{"formula": "RuRh₄Al₅ (101) surface", "sg": "P4/mmm", "case": "8.7 Å slab", "xc": "optPBE-vdW", "E_vac − EF [eV]": 4.18}
{"formula": "Mg2AuAg", "case": "(110) film, about 9 Å thick, with Cd for the outermost Ag", "xc": "PBEsol+SOC", "calculated band gap [eV]": 0.00}
{"formula": "Mg₃ZrCu₈", "sg": "P3m1", "case": "iron incorporated on the copper sublattice (site 1 of 4), 1/24 substitution", "xc": "HSE06", "energy of substitution [eV]": 0.62}
{"formula": "Au₂In₃", "sg": "P3̄m1", "case": "silver incorporated on the gold sublattice, dopant: Ag, 25%", "xc": "r²SCAN+SOC", "density of states within about 0.4 eV of the Fermi energy [states/eV per atom]": 0.347}
{"formula": "VW", "sg": "Fd3̄m", "case": "neutral interstitial carbon, 32-atom supercell, V-rich conditions", "xc": "PET-OMAD-S (machine-learned potential)", "defect formation energy [eV]": 0.34}
{"formula": "YSc₃Al₂N₆", "sg": "Cm", "xc": "DD-r²SCANH", "calculated band gap [eV]": 1.67}
{"formula": "Nb8Ru3IrCo12", "sg": "R-3m", "xc": "r2SCAN", "ΔHf [eV per atom]": -0.05}
{"formula": "strontium metavanadate (010) surface", "sg": "C2/m", "case": "3.6 Å slab", "xc": "r2SCAN", "average distance from each atom to its closest neighbor [angstrom]": 1.780, "separation of the film's two opposite outermost atomic planes [angstrom]": 2.343, "shortest interatomic contact [angstrom]": 1.670}
{"formula": "RhSi₃As₂", "sg": "P1", "case": "nickel incorporated on the rhodium sublattice (site 1 of 2), 1/6 substitution", "xc": "HSE06", "calculated electronic gap between occupied and empty levels [eV]": 0.000}
{"formula": "Ag₂Cu₅", "sg": "I4/mmm", "xc": "HSE12s", "calculated band gap [eV]": 0.00}
{"formula": "K₄PtP₂", "sg": "R3̄m", "case": "strontium incorporated on the potassium sublattice (6-fold site), 1/16 substitution", "xc": "PET-OMat-S (machine-learned potential)", "energy of substitution [eV]": -1.12}
{"formula": "V₆RhSi", "sg": "Pm3̄", "case": "tin incorporated on the silicon sublattice, 1/4 substitution", "xc": "rev-vdW-DF2", "remark": "doubtful: it includes the strain energy of another functional's geometry", "energy of substitution [eV]": 2.07}
{"formula": "KNa₂P (100) surface", "sg": "Pmmn", "case": "14.7 Å slab", "xc": "HSE12", "calculated band gap [eV]": 0.86}
{"formula": "BaMgPF (100) surface", "sg": "P4/nmm", "case": "8.6 Å slab", "xc": "HISS+SOC", "calculated minimum direct band gap [eV]": 2.379}
{"formula": "Sr₂AuGe₃", "sg": "Fmmm", "case": "neutral gold vacancy defect, supercell of 24 atoms", "xc": "optB88-vdW", "density of states within about 0.4 eV of the Fermi energy [states/eV per atom]": 0.305}
{"formula": "Ir8AgPtCu2", "sg": "Imm2", "xc": "PET-OMat-S (machine-learned potential)", "G_VRH [GPa]": 94.09, "Hill Young's modulus EH [GPa]": 251.7, "maximum zone-centre vibrational frequency of the computational cell [cm^-1]": 216.8, "E_mix (ref. Ir₄AgCu and Ir₄PtCu, both Amm2) [meV/atom]": -2.613, "Voigt-Reuss-Hill Poisson ratio ν_VRH": 0.338, "polycrystalline longitudinal elastic wave velocity vl [km s⁻¹]": 4.521}
{"formula": "SrRh₂P₂", "sg": "I4/mmm", "case": "neutral strontium vacancy defect, relative to the pure elements, supercell of 25 atoms", "xc": "PBEsol", "defect formation energy [eV]": 2.70}
{"formula": "Sn₆SiO₈", "sg": "F4̄3m", "xc": "PBEsol", "ΔHf [eV per atom]": -1.61}
{"formula": "MgMnPd₆ (100) surface", "sg": "I4mm", "case": "7.8 Å slab", "xc": "AM05", "density of states within about 0.2 eV of the Fermi energy [states/eV per atom]": 0.870, "spin polarisation of the electronic states near the Fermi level [%]": 2.91, "maximum local spin moment [μB]": 4.065}
{"formula": "La₃Ni₂Si₃", "sg": "Cmcm", "xc": "PBEsol", "bulk modulus B [GPa]": 83}
{"formula": "TaSn3Te6Se2", "sg": "Pm", "xc": "r²SCAN+rVV10", "extinction coefficient k at 589 nm": 1.615, "refractive index at a wavelength of 193 nm": 1.155, "extinction coefficient k at 193 nm": 2.265}
{"formula": "Mg₂Pd₉In", "sg": "P4/mmm", "case": "neutral magnesium vacancy defect, supercell of 24 atoms", "xc": "HSE06", "density of states within about 0.4 eV of the Fermi energy [states/eV per atom]": 0.643}
{"formula": "ordered In₀.₂₅Al₀.₇₅As₀.₅Sb₀.₅", "sg": "Cmm2", "case": "cadmium incorporated on the aluminum sublattice (site 1 of 2), 1/12 substitution", "xc": "PBEsol", "calculated largest energy gap near the Fermi level [eV]": 0.412, "calculated electronic gap between occupied and empty levels [eV]": 0.000}
{"formula": "ordered In₀.₄Ga₀.₄Al₀.₂Sb (100) surface", "sg": "I4̄m2", "case": "8.9 Å slab", "xc": "r2SCAN", "E_vac − E_VBM [eV]": 4.79}